Calculated properties

At the RPBE ΔSCF on r2SCAN+rVV10 geometries level, a surface Mo atom (bonded to O and 10 Mo, and to I of the adsorbate; 1.1 Å below the adsorbate-free surface's top heavy atom) beside intact adsorbed SiH2I2 on half-monolayer (2×1) phase of O in triply coordinated sites on Mo(110) (coverage 0.89 per nm²) (remark: its lab check passed, but had no case like this; at best metastable, as a reacted form is lower) shows a Mo 3d5/2 core-level binding energy (CLBE, Fermi-level reference, aligned to one measured peak) of 228.03 eV and a ΔBE(Mo 3d5/2) vs. the substrate peak of 0.13 eV.